zinc blende boron nitride, boron-site copper, charge +1, spin 3/2, about Td symmetry, nucleus: B with 4 N at 1.55 to 1.56 Å, 5.13 Å from the atom with the most spin, mean of 12 alike by HSE06 (remark: in a test radical the isotropic part was over 25% off the all-electron value) → isotropic ¹¹B hyperfine coupling a 0.11 MHz, axial ¹¹B hyperfine coupling b (A∥ = a + 2b) 0.29 MHz